Calculated properties

With r²SCAN+rVV10 with HSE06 band edges, we obtain for F-43m ZnSe(110) on Pnma Sr3SiO(100) a valence band offset (film relative to the substrate) of -1.81 eV and a conduction band offset (film relative to the substrate) of -0.155 eV. With r²SCAN+rVV10 with HSE06 band edges, we obtain for PbS(100) covered by AgBr(100) a valence band offset (film relative to the substrate) of -0.788 eV and a conduction band offset (film relative to the substrate) of 0.713 eV. Calculations on BAs(100) covered by MgO(100) with r²SCAN+rVV10 with HSE06 band edges yield a valence band offset (film relative to the substrate) of -3.98 eV and a conduction band offset (film relative to the substrate) of 0.963 eV. With r²SCAN+rVV10 with HSE06 band edges, we obtain for Pnma CaZrO3(100) on Fd-3m Ge(110), fit 3 a valence band offset (film relative to the substrate) of -4.19 eV and a conduction band offset (film relative to the substrate) of 0.774 eV. Calculations on InGaP₂(100) [zincblende (110)] covered by AgAlS₂(101) with r²SCAN+rVV10 with HSE06 band edges yield a valence band offset (film relative to the substrate) of -0.950 eV and a conduction band offset (film relative to the substrate) of 0.461 eV. Calculations on BaF₂(111) covered by Ca₂Si(100), lattice match 2 with r²SCAN+rVV10 with HSE06 band edges yield a valence band offset (film relative to the substrate) of 7.39 eV and a conduction band offset (film relative to the substrate) of -0.767 eV. Calculations on Pnma GdScO3(100) on Pnma LaGaO3(001) with r²SCAN+rVV10 with HSE06 band edges (remark: 4f levels left out) yield a valence band offset (film relative to the substrate) of 0.118 eV and a conduction band offset (film relative to the substrate) of 0.896 eV. Calculations on RbTmS₂(0001) covered by BaAgSb(10-10), lattice match 2 with r²SCAN+rVV10 with HSE06 band edges (remark: 4f levels left out) yield a valence band offset (film relative to the substrate) of -0.0698 eV and a conduction band offset (film relative to the substrate) of -2.90 eV.